La2Ir3PdGa4 (P-4m2, #115) / DFT-r2SCAN / magnitude of the Pd quadrupole coupling constant 153 MHz / highest Pd NQR frequency 46.0 MHz
CuNiCoF6 (C2/c) / r2SCAN+U / Pugh's ratio B/G 2.85 / longitudinal sound velocity 5.41 km/s / shear wave velocity 2.65 km/s / average elastic wave velocity vm 2.97 km/s / θD 395 K / minimum lattice thermal conductivity 1.2 W/mK